Q: What does r2SCAN+rVV10 give for Cs4ZnBi2 [#20]?
A: The mean electron mass is 0.21 electron masses.

Q: What does r2SCAN+rVV10 give for CaHI [P4/nmm]?
A: The mean electron mass is 0.53 electron masses.

Q: What does r2SCAN give for ordered Na0.5Li1.5Si3 [#62]?
A: The mean electron mass is 0.88 electron masses.

Q: What does r2SCAN+rVV10 give for C12H20MnN6O8S2 [C2/m]?
A: The mean electron mass is 4.70 electron masses.

Q: What does r2SCAN+rVV10 give for defect stannite zinc indium selenide [#121]?
A: The mean electron mass is 0.15 electron masses.

Q: What does r2SCAN give for BaPtNpO6 [#149]?
A: The mean electron mass is 8.50 electron masses.

Task: estimate the r2SCAN+rVV10 result for CsLi2TlBr6 [#1].
Answer: mean electron mass 0.76 electron masses

Task: estimate the r2SCAN+rVV10 result for Cs2Ho2PaS6 [C2/m].
Answer: mean electron mass 1.20 electron masses

Q: What does r2SCAN+rVV10 give for C12H13F3N2O4 [#4]?
A: The mean electron mass is 7.50 electron masses.

Q: What does r2SCAN+rVV10 give for Fr2PoBr4Cl2 [#139]?
A: The mean electron mass is 0.53 electron masses.

Q: What does r2SCAN give for Na2BaMg(PO4)2 [#147]?
A: The mean electron mass is 0.47 electron masses.

Q: What does r2SCAN+U give for Ag4Mn3O8 [#155]?
A: The mean electron mass is 1.10 electron masses.

Task: estimate the r2SCAN result for Cs2K3IrO6 [#12].
Answer: mean electron mass 16.00 electron masses

Q: What does r2SCAN give for (H3O)K(HSO4)2 [#14]?
A: The mean electron mass is 0.57 electron masses.

Q: What does r2SCAN+rVV10 give for C13H10N2O6 [P-1]?
A: The mean electron mass is 7.30 electron masses.

Task: estimate the r2SCAN+rVV10 result for C13H19NO [#9].
Answer: mean electron mass 1.90 electron masses

Q: What does r2SCAN+rVV10 give for C11H12Cl2 [#2]?
A: The mean electron mass is 5.30 electron masses.

Task: estimate the r2SCAN result for Sr(ClO3)2 [Fdd2].
Answer: mean electron mass 2.50 electron masses

Task: estimate the r2SCAN+rVV10 result for PbCl6F2 [#2].
Answer: mean electron mass 2.00 electron masses

Q: What does r2SCAN give for Ba4O3F2 [C2/m]?
A: The mean electron mass is 0.67 electron masses.

Q: What does r2SCAN give for Ba2RuO5 [#107]?
A: The mean electron mass is 5.10 electron masses.

Q: What does r2SCAN+rVV10 give for ordered Cs1.5Na0.5CuCl3 [#164]?
A: The mean electron mass is 0.62 electron masses.

Task: estimate the r2SCAN+rVV10 result for Cs2CdHfS4 [#70].
Answer: mean electron mass 0.43 electron masses

Q: What does r2SCAN+rVV10 give for rhombohedral trimethylindium (C3H9In)?
A: The mean electron mass is 0.74 electron masses.